Q: What does r2SCAN give for Y4Cu2S in C2/m?
A: The principal component of the electric field gradient at the copper site is -5.39 ×10²¹ V/m², the EFG asymmetry (Cu) is 0.25, the magnitude of the Cu quadrupole coupling constant is 28.7 MHz, the highest pure quadrupole resonance frequency of copper is 14.5 MHz, the principal component of the electric field gradient at the sulfur site is -0.81 ×10²¹ V/m² and the EFG asymmetry (S) is 0.23.

Task: estimate the r2SCAN result for SrRh2SnP in P4/nmm.
Answer: principal component of the electric field gradient at the strontium site 3.39 ×10²¹ V/m², EFG asymmetry (Sr) 0.00, magnitude of the Sr quadrupole coupling constant 25.0 MHz, highest pure quadrupole resonance frequency of strontium 4.16 MHz, principal component of the electric field gradient at the tin site -13.1 ×10²¹ V/m² and EFG asymmetry (Sn) 0.00

Task: estimate the r2SCAN+U result for Li2FeScO4 in Imma.
Answer: principal component of the electric field gradient at the iron site -1.24 ×10²¹ V/m², EFG asymmetry (Fe) 0.41, principal component of the electric field gradient at the scandium site -1.63 ×10²¹ V/m², EFG asymmetry (Sc) 0.31, magnitude of the Sc quadrupole coupling constant 8.67 MHz and highest pure quadrupole resonance frequency of scandium 1.84 MHz

Task: estimate the r2SCAN result for Sc4AuAlC2 in P-6m2.
Answer: principal component of the electric field gradient at the aluminum site -6.15 ×10²¹ V/m², EFG asymmetry (Al) 0.00, magnitude of the Al quadrupole coupling constant 21.8 MHz, highest pure quadrupole resonance frequency of aluminum 6.54 MHz, principal component of the electric field gradient at the carbon site 0.65 ×10²¹ V/m² and EFG asymmetry (C) 0.00

Q: What does r2SCAN+U give for FeRuO4 in I41md?
A: The principal component of the electric field gradient at the iron site is -3.06 ×10²¹ V/m², the EFG asymmetry (Fe) is 0.69, the principal component of the electric field gradient at the ruthenium site is -2.97 ×10²¹ V/m², the EFG asymmetry (Ru) is 0.14, the magnitude of the Ru quadrupole coupling constant is 33.0 MHz and the highest pure quadrupole resonance frequency of ruthenium is 9.88 MHz.

Q: What does r2SCAN+rVV10 give for SiHTe in C2/m?
A: The principal component of the electric field gradient at the silicon site is -4.70 ×10²¹ V/m², the EFG asymmetry (Si) is 0.79, the principal component of the electric field gradient at the hydrogen site is 1.33 ×10²¹ V/m², the EFG asymmetry (H) is 0.00, the magnitude of the H quadrupole coupling constant is 0.092 MHz and the highest pure quadrupole resonance frequency of hydrogen is 0.069 MHz.

Q: What does r2SCAN+rVV10 give for CsNaLiBr3 in Cmcm?
A: The principal component of the electric field gradient at the cesium site is 4.09 ×10²¹ V/m², the EFG asymmetry (Cs) is 0.20, the magnitude of the Cs quadrupole coupling constant is 0.339 MHz, the highest pure quadrupole resonance frequency of cesium is 0.072 MHz, the principal component of the electric field gradient at the sodium site is -0.188 ×10²¹ V/m² and the EFG asymmetry (Na) is 0.71.

Q: What does r2SCAN give for Mg4Rh2SnSi in P-6m2?
A: The principal component of the electric field gradient at the tin site is 28.8 ×10²¹ V/m², the EFG asymmetry (Sn) is 0.00, the principal component of the electric field gradient at the silicon site is 5.88 ×10²¹ V/m² and the EFG asymmetry (Si) is 0.00.